Simulation summary

Task: estimate the ωB97X-D3(BJ) result for gaseous BMe2(SiCl3)⁺ (doublet, cation of: dimethyl(trichlorosilyl)borane).
Answer: B–C interatomic distance (central atom to ligand) 1.521 Å, B-Si internuclear distance 2.470 Å, C-B-C bond angle 148 degrees and C–B–Si angle 106 degrees

Task: estimate the ωB97X-D3(BJ) result for the product complex of the gas-phase ligand exchange Pt(CH3)2(cod) + BH3 → PtH(CH3)(cod) + BH2CH3 (singlet; cod: 1,5-cyclooctadiene).
Answer: B–C distance (bond formed in the reaction) 1.61 Å and B-C Mayer bond order (bond formed by the reaction) 1.14

Task: estimate the ωB97X-D3(BJ) result for the reactant complex of the gas-phase ligand exchange Al(CH3)2Cl + BH3 → AlH(CH3)Cl + BH2CH3 (singlet).
Answer: B–C distance (bond formed in the reaction) 3.67 Å and B-C Mayer bond order (bond formed by the reaction) 0.00

Task: estimate the PBE0-D3(BJ) result for gaseous BMe2(OSiH3).
Answer: r(B-C) between the central atom and the ligand 1.568 Å, r(B-O) between the central atom and the ligand 1.368 Å, IAO partial charge of the central B atom 0.51 e and q_Bader(B), central atom 2.14 e

Q: What does ωB97X-D3(BJ) give for gaseous B(CF3)2 (name: bis(trifluoromethyl)boron)?
A: The B–C interatomic distance (central atom to ligand) is 1.601 Å and the C-B-C bond angle is 124 degrees.

Q: What does PBE0-D3(BJ) give for gaseous BMe3(PH3)?
A: The r(B-C) between the central atom and the ligand is 1.618 Å, the r(B-P) between the central atom and the ligand is 2.006 Å, the IAO partial charge of the central B atom is 0.01 e and the q_Bader(B), central atom is 1.82 e.

Q: What does PBE0-D3(BJ) give for gaseous [BMe2(NEt2)]2?
A: The r(B-C) between the central atom and the ligand is 1.612 Å, the shortest centre–ligand B–N bond length is 1.636 Å, the largest B-N separation between central B and a ligand N is 1.641 Å, the IAO partial charge of the central B atom is 0.25 e, the q_Bader(B), central atom is 2.01 e and the interatomic distance between the two central atoms is 2.247 Å.

Q: What does ωB97X-D3(BJ) give for gaseous B(vinyl)2⁻ (triplet, anion of: divinylboron)?
A: The B–C interatomic distance (central atom to ligand) is 1.460 Å and the C-B-C bond angle is 178 degrees.

Task: estimate the ωB97X-D3(BJ) result for the product complex of the vapor-phase ligand redistribution B(CH3)3 + BH3 → BH(CH3)2 + BH2CH3 (spin singlet).
Answer: B–C distance (bond formed in the reaction) 1.58 Å and B-C Mayer bond order (bond formed by the reaction) 1.20

Task: estimate the ωB97X-D3(BJ) result for the reactant complex (RC) for the ligand-exchange reaction Co(CH2CHCH2)(CO)3 + BH3 → CoH(CO)3 + BH2CH2CHCH2 in the gas phase (spin singlet).
Answer: B–C distance (bond formed in the reaction) 3.18 Å and B-C Mayer bond order (bond formed by the reaction) 0.00

Task: estimate the PBE0-D3(BJ) result for gaseous BMeF2.
Answer: r(B-C) between the central atom and the ligand 1.554 Å, r(B-F) between the central atom and the ligand 1.323 Å, IAO partial charge of the central B atom 0.85 e and q_Bader(B), central atom 2.31 e

Task: estimate the ωB97X-D3(BJ) result for gaseous BMe(NH2) (name: amido(methyl)boron).
Answer: B-C internuclear distance 1.567 Å, B-N internuclear distance 1.386 Å and C–B–N angle 127 degrees